Calculated properties

SnSSe stacked AbC BaC on a ZrS2 layer, its Se side down and S side up (Se-Sn-S), stacking listed bottom to top, anions in uppercase, layers strained to a common in-plane lattice constant by r2SCAN+rVV10 (remark: not checked against measurements) → energy difference relative to the AbC AcB stacking configuration 13.24 meV per unit cell, interlayer spacing d (between the facing atomic planes) 3.183 angstrom, dipole potential step (upper vacuum relative to lower vacuum) -285.0 mV, rigid-layer shear mode frequency 13.3 cm^-1, rigid-layer compressional mode frequency 33.1 cm^-1, Δn_e transferred from the lower to the upper layer -0.52 ×10¹² cm⁻²
α-cristobalite SiO2(101) with 4.9 single silanols per nm², In atom (in CH5InN; bonded to N and C, and to 2 O of the surface) of the adsorbed product of the step O-InMe2* + NH3 → O-InMe(NH2)* + CH4 (earlier: InMe3 binds at O-H and loses Me as CH4), coverage 0.61 per nm² by r2SCAN+rVV10 (remark: the product may have lower forms) → In-N bond distance 2.10 angstrom, In-C bond distance 2.13 angstrom, minimum adsorbate–substrate bond length d(In–O) 2.06 angstrom, max. In-O bond length (adsorbate-substrate) 2.33 angstrom, vertical offset Δz from the highest non-H atom of the pre-adsorption surface 1.1 angstrom
rutile SnO2 in P4_2/mnm, complex of a niobium atom occupying a tin lattice site and a gallium atom occupying a tin lattice site, charge +1, spin 1/2, about Cs symmetry, nucleus: Ga with 5 O at 1.91 to 2.17 Å, part of the defect, 2.17 Å from the atom with the most spin by DD-PBE0 on HSE06 geometries (remark: the isotropic part lacks core polarization) → isotropic hyperfine parameter a(⁶⁹Ga) -33.9 MHz, axial hyperfine coupling constant b of ⁶⁹Ga (with A∥ = a + 2b) 0.85 MHz
wurtzite GaN in P6_3mc, complex of interstitial nitrogen and an iron atom occupying a gallium lattice site, charge 0, spin 2, about Cs symmetry, nucleus: N with 1 N at 1.31 Å, 1 Fe at 1.77 Å and 1 Ga at 1.86 Å, part of the defect, 1.77 Å from the atom with the most spin by hybrid DFT (HSE06) → a_iso(¹⁴N) 3.25 MHz, axial part b of the ¹⁴N hyperfine interaction (A∥ = a_iso + 2b) 4.77 MHz, ¹⁴N NQCC -4.01 MHz, quadrupolar asymmetry parameter η_Q 0.33, spin density integrated over the atom's Voronoi cell 0.145 electrons, atomic s spin population ρ_s (PAW sphere) 0.005 electrons
bare Si(111), with adatoms and rest atoms (2×2), C atom (bonded to 2 H, O and C) of intact adsorbed EtOH, θ = 0.65 nm⁻² by r2SCAN on r2SCAN+rVV10 geometries (remark: the real surface's full reconstruction is left out) → ground-state Bader charge of C 0.42 e
reaction Pt(CH2CHCH2)2* → Pt(CH2CHCH2)* + CH2CHCH2* on Si-terminated PtSi(011) (axes b < a < c) precovered with 5.7 I per nm², in-plane cell area 1.58 nm² by harmonic transition-state theory on r2SCAN+rVV10//rev-vdW-DF2 (remark: the same calculation in rev-vdW-DF2 missed its lab check on clean surfaces' barriers; the layer rearranges into a higher form than its reference, and a lower one may exist; may be too fast, as any rise to the separated fragments isn't counted) → log10 of the unblocked reaction probability per gas-surface encounter at 300 °C (no blocking by the layer) -1.6
C on N's site with added H near the interface of Si3N4 on the polar faces of GaN, d = 1.4 Å into GaN, interface 1: Ga-polar GaN(0001)/Si3N4 by HISS (remark: one site in one model; shallow levels aren't counted; its depth differs with its charge) → stable charge from the valence band maximum to the conduction band minimum of GaN 0.00 e
gaseous W(NH2), name: amidotungsten by G0W0@ωB97X-D3(BJ)//ωB97X-D3(BJ) (remark: not checked against measurements; a ground state's spin is unsure) → binding energy of occupied level 7, counted from the highest, with levels of like energy grouped 17.2 eV, binding energy of occupied level 8, counted from the highest, with levels of like energy grouped 26.7 eV